Relaxed structures from a DFT study of the aqueous equilibrium [Ag(C2H8N2)(H2O)2]⁺ ⇌ [Ag(C2H8N2)(OH)] + H2O + H⁺; ligand, in any protonation state: ethylenediamine

They can include metastable forms and fragments. Learned potentials proposed many of the starting structures.

A dissolved species (1 Ag, 2 C, 9 H, 2 N and 1 O atoms, singlet), relaxed in B3LYP-D4 in a continuum of water:
15
pbc="F F F"
Ag -1.318 -0.468 1.212
N 1.169 -0.907 0.321
C 1.127 -0.187 -0.955
C 0.367 1.13 -0.83
N -1.052 0.913 -0.475
H 1.835 -0.472 0.961
H 1.473 -1.871 0.188
H 0.621 -0.826 -1.697
H 2.132 0.038 -1.358
H 0.823 1.749 -0.04
H 0.45 1.686 -1.779
H -1.501 1.807 -0.266
H -1.554 0.533 -1.283
O -1.837 -1.68 2.864
H -2.735 -1.446 3.137

A dissolved species (1 Ag, 2 C, 9 H, 2 N and 1 O atoms, singlet), relaxed in B3LYP-D4 in a continuum of water:
15
pbc="F F F"
Ag -0.13 -1.649 0.942
N -1.322 0.498 -0.107
C -0.245 1.031 -0.944
C 1.108 0.929 -0.247
N 1.486 -0.476 0.013
H -2.176 0.364 -0.648
H -1.549 1.146 0.649
H -0.402 2.088 -1.23
H -0.213 0.448 -1.88
H 1.871 1.431 -0.865
H 1.067 1.453 0.721
H 2.32 -0.51 0.603
H 1.749 -0.93 -0.866
O -1.327 -3.075 1.956
H -2.237 -2.748 1.904

A dissolved species (1 Ag, 2 C, 9 H, 2 N and 1 O atoms, singlet), relaxed in B3LYP-D4 in a continuum of water:
15
pbc="F F F"
Ag 0.755 -1.53 1.227
N -1.083 1.798 0.256
C 0.162 1.399 -0.398
C 0.085 0.166 -1.296
N -0.333 -1.049 -0.555
H -1.399 1.086 0.917
H -1.831 1.923 -0.429
H 0.523 2.237 -1.017
H 0.925 1.23 0.382
H 1.076 -0.028 -1.733
H -0.621 0.352 -2.124
H -1.321 -0.971 -0.298
H -0.284 -1.857 -1.181
O 1.842 -1.961 2.944
H 1.504 -2.795 3.304

A dissolved species (1 Ag, 2 C, 9 H, 2 N and 1 O atoms, singlet), relaxed in B3LYP-D4 in a continuum of water:
15
pbc="F F F"
Ag 1.275 0.144 1.834
N 1.102 -0.696 -0.128
C 0.489 0.153 -1.176
C -0.934 0.552 -0.811
N -1.784 -0.628 -0.64
H 0.546 -1.551 -0.038
H 2.031 -0.998 -0.433
H 1.107 1.053 -1.304
H 0.485 -0.393 -2.136
H -0.919 1.109 0.141
H -1.3 1.251 -1.588
H -1.984 -1.057 -1.546
H -2.686 -0.364 -0.241
O 1.492 1.009 3.71
H 1.08 0.415 4.354

A dissolved species with 12 outer waters (1 Ag, 2 C, 33 H, 2 N and 13 O atoms, singlet), relaxed in B3LYP-D4 in a continuum of water:
51
pbc="F F F"
Ag 1.911 0.529 1.331
N -0.521 2.93 -0.615
C 0.932 3.153 -0.669
C 1.654 2.034 -1.401
N 1.48 0.718 -0.753
H -0.903 2.894 -1.564
H -0.974 3.728 -0.164
H 1.19 4.105 -1.168
H 1.309 3.215 0.367
H 2.729 2.264 -1.427
H 1.299 1.983 -2.445
H 0.52 0.393 -0.885
H 2.072 0.016 -1.211
O 2.354 0.206 3.362
H 3.282 0.439 3.515
O -0.988 -1.601 -0.137
H -0.153 -2.014 0.201
H -1.107 -0.736 0.326
O 2.08 -2.427 3.217
H 2.924 -2.84 3.452
H 2.229 -1.438 3.325
O -0.774 -1.013 -2.811
H -1.632 -1.334 -3.17
H -0.829 -1.214 -1.844
O -1.61 1.473 3.524
H -0.736 1.634 3.97
H -2.138 2.264 3.709
O -4.174 0.472 0.095
H -3.239 0.673 0.365
H -4.365 1.091 -0.625
O 1.322 -2.836 0.588
H 1.996 -2.489 -0.039
H 1.663 -2.666 1.499
O -1.584 0.86 0.85
H -1.537 1.116 1.803
H -1.151 1.604 0.326
O 1.441 -2.306 -3.649
H 0.601 -1.832 -3.398
H 1.771 -1.839 -4.431
O 2.963 -1.825 -1.44
H 2.479 -2.04 -2.278
H 3.868 -2.144 -1.571
O 0.797 1.796 4.731
H 1.433 1.203 4.211
H 1.136 2.696 4.615
O -3.645 -2.121 -0.78
H -3.945 -1.223 -0.501
H -2.696 -2.121 -0.521
O -3.301 -2.016 -3.493
H -3.908 -1.357 -3.863
H -3.522 -2.057 -2.526

A dissolved species with 12 outer waters (1 Ag, 2 C, 33 H, 2 N and 13 O atoms, singlet), relaxed in B3LYP-D4 in a continuum of water:
51
pbc="F F F"
Ag -0.765 -1.231 -0.764
N 1.058 -1.104 -2.45
C 0.469 -0.373 -3.575
C -0.396 0.787 -3.084
N -1.504 0.315 -2.235
H 1.824 -0.571 -2.033
H 1.44 -2.001 -2.746
H -0.157 -1.071 -4.155
H 1.231 0.031 -4.267
H 0.22 1.473 -2.482
H -0.767 1.354 -3.955
H -1.907 1.091 -1.703
H -2.251 -0.078 -2.811
O -0.826 -2.564 0.935
H -1.725 -2.483 1.306
O 0.091 -4.752 -0.089
H -0.329 -3.936 0.353
H 0.181 -5.411 0.615
O 3.021 -1.618 0.773
H 2.848 -2.389 0.182
H 2.297 -1.645 1.445
O -0.141 0.876 2.722
H 0.232 1.311 1.918
H 0.257 -0.029 2.727
O -2.732 0.763 2.046
H -1.783 0.777 2.363
H -3.235 1.241 2.722
O 0.752 2.086 0.412
H 1.532 1.62 0.019
H 1.02 3.02 0.576
O 0.917 -1.645 2.539
H 0.185 -2.056 1.932
H 0.979 -2.212 3.321
O 1.106 4.786 0.889
H 0.131 4.957 0.903
H 1.41 4.988 1.787
O -1.94 2.452 -0.068
H -0.978 2.251 -0.005
H -2.34 1.888 0.632
O -1.636 5.014 0.838
H -1.972 5.626 0.166
H -1.84 4.107 0.49
O 2.869 0.685 -0.613
H 2.955 -0.157 -0.085
H 3.724 1.132 -0.524
O 2.505 -3.781 -0.89
H 1.643 -4.179 -0.595
H 3.16 -4.484 -0.767
O -3.462 -1.906 1.995
H -4.12 -2.012 1.291
H -3.249 -0.942 1.998

A dissolved species with 12 outer waters (1 Ag, 2 C, 37 H, 2 N and 15 O atoms, singlet), relaxed in B3LYP-D4 in a continuum of water:
57
pbc="F F F"
Ag 1.066 -0.269 -1.161
N -1.213 1.688 -2.141
C -0.741 1.742 -3.534
C 0.764 1.56 -3.677
N 1.254 0.232 -3.24
H -0.638 2.302 -1.552
H -2.16 2.069 -2.097
H -1.264 0.962 -4.113
H -0.986 2.709 -4.01
H 1.293 2.332 -3.097
H 1.019 1.714 -4.74
H 2.25 0.165 -3.461
H 0.797 -0.494 -3.811
O 0.97 -0.742 0.902
O -2.061 -0.792 -1.355
O 0.616 1.827 1.699
H 0.044 -1.003 1.073
H -2.014 -0.876 -0.376
H -1.668 0.109 -1.588
H 1.313 1.985 2.381
H 0.791 0.899 1.373
O 2.168 -3.12 0.686
H 1.739 -3.707 1.327
H 1.711 -2.233 0.797
O 1.008 2.16 5.953
H 0.591 1.293 5.709
H 1.471 1.993 6.788
O -0.078 -0.165 4.988
H 0.676 -0.463 4.429
H -0.707 0.238 4.349
O -4.574 -0.911 -2.416
H -3.68 -0.848 -1.993
H -5.112 -0.252 -1.951
O -1.015 -2.945 -2.682
H -1.325 -2.174 -2.147
H -0.136 -3.202 -2.316
O -1.622 1.052 2.989
H -0.849 1.472 2.523
H -2.282 1.751 3.112
O 2.084 -0.771 3.315
H 1.703 -0.797 2.387
H 2.641 -1.558 3.398
O 1.519 -3.735 -1.886
H 1.626 -4.69 -2.004
H 1.759 -3.563 -0.939
O 2.594 1.942 3.651
H 2.593 0.96 3.587
H 2.113 2.119 4.492
O -1.842 -1.14 1.387
H -2.282 -1.875 1.838
H -1.904 -0.365 1.997
O -0.179 -1.801 -5.006
H -0.547 -2.234 -4.191
H -0.931 -1.336 -5.4
O 0.698 3.518 -0.442
H 0.258 4.335 -0.167
H 0.681 2.939 0.361
